With HSE06 + spin-orbit coupling, we obtain for the interface of In0.625Ga0.375As0.6875P0.3125 with In0.3125Al0.6875As0.875P0.125 grown on InP(001) a valence band offset Ev(In0.625Ga0.375As0.6875P0.3125) − Ev(In0.3125Al0.6875As0.875P0.125) of 0.210 eV and a calculated bandgap of In0.625Ga0.375As0.6875P0.3125 of 0.810 eV.
Calculations on the trigonal SrMg2N2(0001)/rhombohedral RbHoSe2(11-20) interface, lattice match 2 with r2SCAN+rVV10 with HSE06 band edges (remark: 4f levels left out) yield a valence band offset Ev(SrMg2N2) − Ev(RbHoSe2) of 0.224 eV and a conduction band offset Ec(SrMg2N2) − Ec(RbHoSe2) of 0.605 eV.
With r2SCAN+rVV10 with HSE06 band edges, we obtain for Pbca HfO2(011) on P63mc GaN(11-20) a valence band offset Ev(HfO2) − Ev(GaN) of -1.68 eV and a conduction band offset Ec(HfO2) − Ec(GaN) of 1.13 eV. Experiment gives the interface of GaN with HfO2 a valence band offset of 0.5 eV (GaN's edge is the higher, ALD HfO2, XPS). Experiment gives the interface of HfO2 with GaN a conduction band offset of 0.5 eV (in size).
Calculations on NaCuSi3S7 (space group P3_1, no. 144) with r²SCAN yield a calculated VBM–CBM gap of 1.17 eV.